| compound | symmetry | functional | bulk modulus K [GPa] |
|---|---|---|---|
| Ni2YZn3 | P6/mmm | DFT-PBEsol | 122 |